Task: estimate the r2SCAN on HSE06 geometries result for Mg on Al's site next to interstitial H in wurtzite AlN [P63mc] (charge +1, spin 1/2, about Cs symmetry, nucleus: Al with 4 N at 1.87 to 1.91 Å, 1.91 Å from the atom with the most spin) (remark: the isotropic part lacks core polarization).
Answer: a_iso(²⁷Al) -22.3 MHz and b(²⁷Al) = (A_∥ − A_iso)/2 1.21 MHz